We ran rev-vdW-DF2//r²SCAN+rVV10 on the reaction Hf(THF)* + 4 F* → Hf vacancy + HfF4(THF)(g) at a top Hf atom (originally bonded to 6 F) on HfF4(100) (cell area 1.52 nm²) (remark: not checked against measurements) and found that its desorption energy of the volatile etch product is 3.24 eV.

When the reaction Ga(acac)3* → Ga vacancy + Ga(acac)3(g) at a top Ga atom (originally bonded to 5 F) on five-coordinate site of GaF3(01-12) (cell area 2.01 nm²) is calculated with ωB97M-V//r²SCAN+rVV10 (remark: not checked against measurements; a state may be metastable), the desorption energy of the volatile etch product is 3.58 eV.

When the reaction AlCl2* + F* → AlFCl2(g) at the added Al atom (originally bonded to 5 F) on α-AlF3(01-12) with an added AlF3 monomer (cell area 1.92 nm²) is calculated with RPBE//r²SCAN+rVV10 (remark: not checked against measurements; a state may be metastable), the desorption energy of the volatile etch product is 1.39 eV.

We ran r²SCAN+rVV10 on the reaction Al(acac)3* → Al vacancy + Al(acac)3(g) at a top Al atom (originally bonded to 4 F and 2 O) on amorphous AlOF (in a rebuilt form of the surface, 1.39 nm² cell) (remark: not checked against measurements; a state may be metastable; crowded by its periodic images; one site of one small amorphous model) and found that its desorption energy of the volatile etch product is 3.24 eV.

We ran HSE06-D3(BJ)//r²SCAN+rVV10 on the reaction Sn(PMe3)2* + 4 F* → Sn vacancy + SnF4(PMe3)2(g) at a top Sn atom (originally bonded to 6 F) on SnF4(001) (cell area 1.65 nm²) (remark: not checked against measurements; a state may be metastable) and found that its desorption energy of the volatile etch product is 3.75 eV.

We ran HSE06-D3(BJ)//r²SCAN+rVV10 on the reaction InCl3(NMe3)2* + 3 H* (on O) → In vacancy holding 3 H + InCl3(NMe3)2(g) at a top In atom (originally bonded to 5 O) on clean bixbyite In2O3(111) (cell area 1.78 nm²) (remark: not checked against measurements; a state may be metastable) and found that its desorption energy of the volatile etch product is 1.69 eV.

We ran HSE06-D3(BJ)//r²SCAN+rVV10 on the reaction HfBr* + 3 F* → Hf vacancy + HfF3Br(g) at a top Hf atom (originally bonded to 5 F and 1 O) on a-HfO2 surface, F surface density 6.7 nm⁻² (cell area 1.19 nm²) (remark: not checked against measurements; one patch of a glass that a learned potential made; the surface is metastable, as it has a lower form) and found that its desorption energy of the volatile etch product is 4.15 eV.

We ran RPBE//r²SCAN+rVV10 on the reaction Zr(PMe3)* + 4 F* → Zr vacancy + ZrF4(PMe3)(g) at a top Zr atom (originally bonded to 6 F) on β-ZrF4(100) (1.54 nm² cell) (remark: not checked against measurements) and found that its desorption energy of the volatile etch product is 0.72 eV.

When the reaction ZrCl2* + 2 F* → Zr vacancy + ZrF2Cl2(g) at a top Zr atom (originally bonded to 6 F) on β-ZrF4(100) slab (cell area 1.54 nm²) is calculated with rev-vdW-DF2//r²SCAN+rVV10 (remark: not checked against measurements), the desorption energy of the volatile etch product is 2.37 eV.

We ran rev-vdW-DF2//r²SCAN+rVV10 on the reaction Mg(HCOO)* + Cl* → Mg vacancy + MgCl(HCOO)(g) at a top Mg atom (originally bonded to 5 Cl) on MgCl2(10-14) (cell area 1.56 nm²) (remark: not checked against measurements) and found that its desorption energy of the volatile etch product is 2.97 eV.

We ran RPBE//r²SCAN+rVV10 on the reaction Ca(acac)2* + 2 H* (on O) → Ca vacancy holding 2 H + Ca(acac)2(g) at a top Ca atom (originally bonded to 5 O) on clean CaO(100) surface (cell area 1.37 nm²) (remark: not checked against measurements) and found that its desorption energy of the volatile etch product is 1.14 eV.

When the reaction AlI* + 2 F* → Al vacancy + AlF2I(g) at a top Al atom (originally bonded to 3 O and 3 F) on fluorinated α-phase Al2O3(0001) with 15.3 F per square nanometre (cell area 1.37 nm²) is calculated with HSE06-D3(BJ)//r²SCAN+rVV10 (remark: not checked against measurements), the desorption energy of the volatile etch product is 3.28 eV.

When the reaction InH* + 2 F* → In vacancy + InHF2(g) at a top In atom (originally bonded to 6 F) on InF3(01-12) (cell area 1.17 nm²) is calculated with RPBE//r²SCAN+rVV10 (remark: not checked against measurements; a state may be metastable), the desorption energy of the volatile etch product is 2.39 eV.

We ran r²SCAN+rVV10 on the reaction Sc(PMe3)* + 3 F* → Sc vacancy + ScF3(PMe3)(g) at a top Sc atom (originally bonded to 5 F) on five-coordinate site of ScF3(100) (cell area 1.62 nm²) (remark: not checked against measurements; the vacancy's form may be peculiar to r2SCAN+rVV10) and found that its desorption energy of the volatile etch product is 5.74 eV.

When the reaction La(CO)* + 3 F* → La vacancy + LaF3(CO)(g) at a top La atom (originally bonded to 9 F) on LaF3(0001) (1.33 nm² cell) is calculated with r²SCAN+rVV10 (remark: not checked against measurements), the desorption energy of the volatile etch product is 6.36 eV.

When the reaction Cu(CNCH3)* + Cl* → Cu vacancy + CuCl(CNCH3)(g) at a top Cu atom (originally bonded to 3 Cl) on CuCl(110) (1.60 nm² cell) is calculated with HSE06-D3(BJ)//r²SCAN+rVV10 (remark: not checked against measurements; the whole slab distorted, so it may not be the real surface), the desorption energy of the volatile etch product is 2.30 eV.

When the reaction Zr(hfac)3* + F* → Zr vacancy + ZrF(hfac)3(g) at a top Zr atom (originally bonded to already come out onto the surface, 6.4 Å from its site, and has 6 F) on F-terminated m-ZrO2(-111) (18.0 F nm⁻²) (rebuilt surface structure, A_cell = 1.33 nm²) is calculated with ωB97M-V//r²SCAN+rVV10 (remark: not checked against measurements; crowded by its periodic images; the surface has many rebuilt forms, and lower ones may exist; the surface is metastable, as it has a lower form), the desorption energy of the volatile etch product is 3.34 eV.

When the reaction Ga(tfac)3* + 3 H* (on O) → Ga vacancy holding 3 H + Ga(tfac)3(g) (tfac = trifluoroacetylacetonate) at a top Ga atom (originally bonded to 3 O) on clean (010) facet of β-Ga2O3 (cell area 1.37 nm²) is calculated with rev-vdW-DF2//r²SCAN+rVV10 (remark: not checked against measurements; a state may be metastable; crowded by its periodic images; the surface is metastable, as it has a lower form), the desorption energy of the volatile etch product is 3.31 eV.

We ran HSE06-D3(BJ)//r²SCAN+rVV10 on the reaction Ti(acac)4* → Ti vacancy + Ti(acac)4(g) at a top Ti atom (originally bonded to 4 O and 2 F) on fluorinated anatase TiO2(101), with 10.3 F per nm² (cell area 1.16 nm²) (remark: not checked against measurements; crowded by its periodic images) and found that its desorption energy of the volatile etch product is 3.83 eV.

When the reaction Y(hfac)3* + 3 H* (on O) → Y vacancy holding 3 H + Y(hfac)3(g) at a top Y atom (originally bonded to 5 O) on bare bixbyite Y2O3(111) (1.94 nm² cell) is calculated with r²SCAN+rVV10 (remark: not checked against measurements; a state may be metastable), the desorption energy of the volatile etch product is 6.60 eV.

When the reaction Zn(dmae)2* → Zn vacancy + Zn(dmae)2(g) (dmae = 2-dimethylaminoethoxide) at a top Zn atom (originally bonded to 4 F and 1 O) on fluorinated wurtzite ZnO(10-10), with 11.9 F per nm² (1.34 nm² cell) is calculated with rev-vdW-DF2//r²SCAN+rVV10 (remark: not checked against measurements; the surface is metastable, as it has a lower form), the desorption energy of the volatile etch product is 3.15 eV.

When the reaction Sn(OCH3)4* + 4 H* (on O) → Sn vacancy holding 4 H + Sn(OCH3)4(g) at a top Sn atom (originally bonded to 5 O) on clean rutile SnO2(110) surface (cell area 1.29 nm²) is calculated with r²SCAN+rVV10 (remark: not checked against measurements; a state may be metastable; sensitive to the slab's thickness), the desorption energy of the volatile etch product is 3.58 eV.

We ran r²SCAN+rVV10 on the reaction Zn(acac)2* → Zn vacancy + Zn(acac)2(g) at a top Zn atom (originally bonded to 5 F) on ZnF2(110) (cell area 1.65 nm²) (remark: not checked against measurements; a state may be metastable; crowded by its periodic images) and found that its desorption energy of the volatile etch product is 2.98 eV.

When the reaction Cd(hfac)* + F* → Cd vacancy + CdF(hfac)(g) at a top Cd atom (originally bonded to 7 F) on CdF2(111) (cell area 1.50 nm²) is calculated with RPBE//r²SCAN+rVV10 (remark: not checked against measurements), the desorption energy of the volatile etch product is 1.35 eV.